Calculated properties

| compound | symmetry | functional | hole effective mass along the b axis [m₀] | m_h* at 12° from [101] [m₀] | m_h* at 14° from [10−1] [m₀] |
|---|---|---|---|---|---|
| Cs2Rb4Be2O5 | C2/m | r²SCAN | 12 | 13 | 20 |